Calculated properties

C₆H₂B₂Cl₂Te₄ (P-1, no. 2), at 2 GPa by HSE06+D3 → electron effective mass 0.66 m_e
Sc5P4S (I4/mmm), at 9 GPa by EV93 → density of states within about 0.2 eV of the Fermi level 0.190 states/eV per atom
Pt2Si (I4/mmm), +2% uniaxial strain along [110], other dimensions held by rMS-RPBEl → theoretical band gap 0.00 eV
Sc4C3 (I-43d) by HSE06 → volume 13.4 Å³/atom
Hf₃TiO₈ (Cmmm, no. 65), on the lattice of Hf3ZrO8 by HSE06 (remark: doubtful) → hole mass (harmonic mean over directions) 0.682 m_e
Ga3Al3Sb2PAs3 (Cm), -3% uniaxial strain along [100] by PET-MAD-S 1.6+D3(BJ) (machine-learned potential) → energy relative to the unstrained cell 6.989 meV/atom, uniaxial stress, positive in tension -3.070 GPa
Co₂Cu₄AgTi (Pmm2, no. 25) by MACE-MPA-0 (machine-learned potential) → formation energy 0.05 eV/atom
C₅H₃Cl₂N (Fmm2, no. 42) by evGW@r2SCAN → theoretical band gap 7.17 eV
Ni3Au2CuSn2 (Pm), +1.2% uniaxial strain along [100] by HSE06 → density of states within about 0.2 eV of the Fermi level 0.345 states/eV per atom
WMo3S2Se6 (P-6m2) by r2SCAN+D3(BJ) → theoretical smallest direct gap 0.710 eV
Rb₂MgH₄ (I4/mmm, no. 139) by MACE-MPA-0 (machine-learned potential) → shear modulus (Hill average) 13.77 GPa, Young's modulus (Hill average) 34.63 GPa, elastic constant C11 41.46 GPa, elastic constant C12 13.22 GPa, elastic constant C13 14.65 GPa, elastic constant C33 46.98 GPa
6R-tantalum(IV) sulfide (R3m, no. 160) by TM → density of states within about 0.2 eV of the Fermi level 0.576 states/eV per atom
Ba2ReNiO6 (Fm-3m), on the lattice of Ba2UNiO6 by PBEsol+DMFT → largest lasting moment of a d shell in the paramagnet 1.923 μB, largest instantaneous moment of a d shell 1.951 μB
Ti3CrB4 (R-3m) by SCAN+rVV10 → density of states within about 0.2 eV of the Fermi level 0.383 states/eV per atom
TiSOCl₆ (P-1, no. 2), -1% biaxial strain in the (001) plane by SOGGA11 → theoretical smallest direct gap 2.597 eV
TaPt₂Pd (Pmmn, no. 59) by LDA → density of states within about 0.2 eV of the Fermi level 0.442 states/eV per atom
HfZrTi2Fe2Ru2 (P-4m2) by PBEsol+DMFT → theoretical band gap 0.00 eV
VMo₃S₇Se (Cm, no. 8) by optB88-vdW (remark: doubtful: it includes the strain energy of another functional's geometry) → formation energy -1.05 eV/atom
Ta₇Co₆ (R-3m, no. 166) by r²SCAN → density of states within about 0.4 eV of the Fermi level 0.973 states/eV per atom
HgIn₄Bi₄Te (R3m, no. 160) by MACE-MPA-0 (machine-learned potential) → bulk modulus 35 GPa
CoNi3Ag4 (R3m) by r²SCAN (remark: doubtful) → volume 14.1 Å³/atom
RbTaBr₃ (P6₃/mmc, no. 194) by PET-OMat-S (machine-learned potential) → elastic constant C44 7.91 GPa, Poisson's ratio (Hill average) 0.298
silver thioarsenate (Ag₃AsS₄) (Pmn2₁, no. 31), at 0.5 GPa by HSE06 → theoretical smallest direct gap 1.734 eV
VWMoPd (P4mm, no. 99), P4mm order with 43% unlike pairs by HSE06 → theoretical band gap 0.00 eV
Ag5Sn (R32) by AM05 → density of states within about 0.2 eV of the Fermi level 0.264 states/eV per atom
RbLiO6 (C2/m) by r²SCAN → volume 13.9 Å³/atom
Ru₂Co₁₁NiZn₂ (I4/mmm, no. 139), +2% biaxial strain in the (001) plane by PET-OMat-S (machine-learned potential) → volume 11.6 Å³/atom
Co₅In₂Ni (R3m, no. 160) by PBEsol → magnetic moment 1.03 μB/atom
CaPAsO₆ (P312, no. 149) by PBEsol → volume 10.9 Å³/atom
NbW₄CrN₆ (P-6m2, no. 187), spins alternating (10-10) planes by r²SCAN → density 12.95 g/cm³, mean distance to the nearest neighbour 2.141 Å
Ni₂MnGa (I4/mmm, no. 139), at 5 GPa by CHGNet 0.3.0 (machine-learned potential) (remark: doubtful: it relaxed to a cell whose proportions differ from the given one's by over 8%) → volume 11.7 Å³/atom
KSrAs (P4/nmm, no. 129) by LDA → hole mass (harmonic mean over directions) 0.803 m_e